Simulation summary

LiZnSeH [R-3m, No. 166]; PET-OMAD-S (machine-learned potential); frequency of the lowest Γ-point optical mode (negative values denote imaginary frequencies) 50.29 cm-1